Calculated properties

[r2SCAN] As2O7Si (P2_1): volume per atom = 12 Å^3/atom